[PBE] AlSc2N3 [P-3m1, #164]: mean electronic relative permittivity = 9.291, long-wavelength refractive index (mean over directions) = 3.048
[LDA] Rb2Te [P63/mmc], on the lattice of K2Te: mean distance to the nearest neighbour = 3.402 Å, mean distance from the Rb site to its first shell of neighbours = 3.678 Å